Simulation summary

At the GGA-PBEsol level, CsRbTeI6 (space group F-43m) (remark: doubtful) shows a directionally averaged hole effective mass (harmonic mean) of 0.743 m_0.